compound; symmetry; case; theory; remark; result
tetragonal TaNdNaKO₅; P4/nmm, #129; vacant O site (Vac_O), 8j, frac. coords. 0.02 0.02 0.67; r2SCAN with HSE06 band edges; "further charges may be stable; 4f levels left out"; "ε(2+/+) − E_v 3.62 eV; E_c − ε(2+/+) 1.35 eV; ε(+/0) − E_v 3.79 eV; E_c − ε(+/0) 1.18 eV"
aluminum nitride; -; C-H pair (C_N–Hᵢ); HSE06; C_N–H_i(+4) may not be converged; "metastable ε(4+/3+) − E_v 0.51 eV; metastable E_c − ε(4+/3+) 5.09 eV"
orthorhombic calcium oxalate; Pmna, #53; vacant C site (Vac_C), site multiplicity 4, Wyckoff letter h, frac. coords 0 0.43 0.93; r2SCAN with HSE06 band edges; -; "zero-phonon transition energy for electron capture by the q = +1 defect 3.78 eV; E_rel (e⁻ capture at q = +1) 1.60 eV; mean phonon energy of the q → q − 1 electron-capture transition with q = +1 104 meV; lower-bound Huang-Rhys factor for capture of an electron by the defect with charge +1 15.5; classical electron capture barrier for charge state +1 0.74 eV; emission peak energy for radiative electron capture in charge state +1 2.17 eV"
perovskite YGaO3; Pnma; O vacancy, site 8d at 0.2 0.55 0.7; DD-RSH-CAM; -; "ε(2+/+) − E_v 4.29 eV; E_c − ε(2+/+) 2.71 eV; ε(+/0) − E_v 4.55 eV; E_c − ε(+/0) 2.45 eV; ε(0/2-) − E_v 6.29 eV; E_c − ε(0/2-) 0.71 eV"